Simulation summary

| Formula | Space group | Method | Magnetic moment [μB per atom] |
|---|---|---|---|
| Mg<sub>13</sub>ZnGe<sub>14</sub>Sb<sub>27</sub>P | P1, #1 | HSEsol | 0.00 |
| NiZn<sub>2</sub> | C2/m, #12 | r2SCAN | 0.00 |
| Hf2GeSi3 | C2 | r2SCAN | 0.00 |
| BaSc12S14 | P4/mmm | r2SCAN | 0.00 |